{"compound": "perovskite BaZrO3 with 1 Zn for Zr and 2 Nb for Zr in 8 formula units", "system": "lowest arrangement found, stress-free, space group P4/m, pseudocubic axes a ≤ b ≤ c", "method": "PBEsol on r2SCAN+rVV10 geometries", "remark": "not checked against measurements; its symmetry isn't settled", "average niobium Born charge along a [e]": 7.34, "bb component of the Born effective charge tensor averaged over Nb sites [e]": 6.88, "mean Nb Born charge Z* parallel to the c axis [e]": 6.88, "average zirconium Born charge along a [e]": 6.25, "bb component of the Born effective charge tensor averaged over Zr sites [e]": 6.25, "mean Zr Born charge Z* parallel to the c axis [e]": 6.25}